Calculated properties

orthorhombic copper diselenide by isotropic Eliashberg theory in PBEsol -> superconducting Tc within the isotropic approximation to Eliashberg theory 0.8 K [experiment: CuSe2 (phase not stated): superconducting temperature = 2.43 K]
tetragonal YNiPO (No. 129) by r²SCAN -> density 5.52 g/cm3, energy above the lowest-energy combination of other phases 18 meV per atom, energy of cohesion 5.88 eV/atom, electronic density of states at the Fermi level N(EF) 0.31 per eV per atom
rhombohedral Cs2SnGeCl6 (No. 160) by HSE06 -> calculated band-gap energy 2.10 eV
Zr5Si3C (P63/mcm) by r²SCAN -> E_form -0.93 eV/atom